r2SCAN predicts that Zr5SnSb3 in P63/mcm has a hyperbolic bandwidth of 0.00 eV and an interband ε_2 averaged over 800–2500 nm of 41. r2SCAN+U predicts that CuMg(SeO4)2 in P21/c has an electric field gradient V_zz at Cu of -17.0 ×10²¹ V/m², a (V_xx − V_yy)/V_zz at the Cu site of 0.12, a Cu quadrupolar coupling constant C_Q (absolute value) of 90.5 MHz, a highest ν_NQR(Cu) of 45.4 MHz, an electric field gradient V_zz at Mg of -1.13 ×10²¹ V/m² and a (V_xx − V_yy)/V_zz at the Mg site of 0.67. r2SCAN shifted to the HSE06 gap predicts that AgLiO2 in No. 131 has a long-wavelength limit of the optical refractive index n_∞ of 2.41, an electronic dielectric constant of 5.83, a n at 589 nm of 2.62, a long-wavelength refractive-index anisotropy of 0.087, a birefringence Δn at 589 nm of 0.116 and an E_onset (direct absorption, α = 1/μm) of 3.11 eV. r2SCAN gives Ag2IrBa4 in No. 12 a plasma frequency ω_p of 2.31 eV, a r.m.s. Fermi speed of 4.07 ×10⁵ m/s, a product of resistivity and mean free path of 39.7 ×10⁻¹⁶ Ω m², a minimum unscreened plasma frequency of 1.79 eV, a maximum Drude plasma frequency of 2.65 eV and a product of resistivity and electron mean free path along the most favourable axis of 33.2 ×10⁻¹⁶ Ω m². r2SCAN+rVV10 gives Cs2InCmI6 in No. 225 a mean atomic volume of 50.0 Å³ per atom. r2SCAN predicts that MgRuTaO6 in P42nm has an electric field gradient V_zz at Mg of 0.41 ×10²¹ V/m², a (V_xx − V_yy)/V_zz at the Mg site of 0.84, a Mg quadrupolar coupling constant C_Q (absolute value) of 1.99 MHz, a highest ν_NQR(Mg) of 0.540 MHz, an electric field gradient V_zz at Ru of -0.70 ×10²¹ V/m² and a (V_xx − V_yy)/V_zz at the Ru site of 0.31. r2SCAN gives Pr5C2Cl9 in No. 2 a shear modulus μ of 18.3 GPa, a modulus of elasticity in tension of 47.5 GPa, a Poisson ratio of 0.30, a volumetric mass density of 4.45 g/cm³, a bulk modulus under hydrostatic loading of 36.0 GPa and a universal elastic anisotropy index of 0.88. r2SCAN predicts that CuLi3P3 in No. 12 has a plasma frequency ω_p of 3.25 eV, a r.m.s. Fermi speed of 5.81 ×10⁵ m/s, a product of resistivity and mean free path of 27.7 ×10⁻¹⁶ Ω m², a minimum unscreened plasma frequency of 1.80 eV, a maximum Drude plasma frequency of 4.33 eV and a product of resistivity and electron mean free path along the most favourable axis of 16.2 ×10⁻¹⁶ Ω m². r2SCAN+rVV10 predicts that C24H22N8O8Zn in No. 2 has an enthalpy of formation of -0.21 eV per atom. r2SCAN predicts that Zn2Ag4La3 in No. 12 has a single-crystal elastic constant C11 of 85.3 GPa, a single-crystal elastic constant C12 of 56.8 GPa, a single-crystal elastic constant C13 of 42.5 GPa, a single-crystal elastic constant C22 of 108 GPa, a single-crystal elastic constant C23 of 55.2 GPa and a single-crystal elastic constant C33 of 79.3 GPa. r2SCAN predicts that In2CuPt9 in No. 123 has an average QTAIM charge of Pt of -0.31 e, an average QTAIM charge of Cu of 0.50 e and an average QTAIM charge of In of 1.16 e. r2SCAN+U predicts that CoZnMgF6 in No. 163 has an electric field gradient V_zz at F of -7.45 ×10²¹ V/m² and a (V_xx − V_yy)/V_zz at the F site of 0.42. r2SCAN gives Hf3Zn2Al3 in Cmcm an imaginary dielectric function ε_2 (interband only) at 3 eV of 12 and an imaginary dielectric function ε_2 (interband only) at 5 eV of 12. r2SCAN gives PaSc2Li3S6 in No. 12 a mean atomic volume of 18.9 Å³ per atom. r2SCAN+rVV10 predicts that Ta2TiTe4Se2 in No. 156 has an electric field gradient V_zz at Ti of -4.84 ×10²¹ V/m², a (V_xx − V_yy)/V_zz at the Ti site of 0.00, a Ti quadrupolar coupling constant C_Q (absolute value) of 28.9 MHz and a highest ν_NQR(Ti) of 6.19 MHz. r2SCAN predicts that Ga12Cu6Ca in No. 166 has a hyperbolic bandwidth of 0.00 eV and an interband ε_2 averaged over 800–2500 nm of 91.